r2SCAN meta-GGA gives triclinic Li2Sc2Ti3RuO12 [P1, No. 1] (remark: doubtful: the cell and its end members may not have kept one structure) a ΔH_mix relative to LiScTi2O6 (Pmc21) and LiScRu2O6 (Pmc21) of 4.659 meV/atom.

r2SCAN meta-GGA predicts that triclinic Li2Sc2TiRu3O12 [P1, No. 1] (remark: doubtful: the cell and its end members may not have kept one structure) has a ΔH_mix relative to LiScTi2O6 (Pmc21) and LiScRu2O6 (Pmc21) of -19.48 meV/atom.